DFT results

underdense amorphous InGaZnO4 of density 5.24 g/cm³, In atom (bonded to 5 O; 3.33 Å from the defect) at an O vacancy holding one H (charge +1; as H on metal; the missing O was bonded to 1 In, 1 Ga and 1 Zn; nearest metals Zn at 1.8 Å, In at 2.0 Å, Ga at 2.8 Å, Zn at 3.0 Å and Zn at 3.3 Å) by LAK on r²SCAN geometries (remark: such values missed their lab check, which had only other elements; a learned potential made the glass; the structure isn't a minimum in HSE06) → quadrupole coupling C_Q of ¹¹⁵In -166 MHz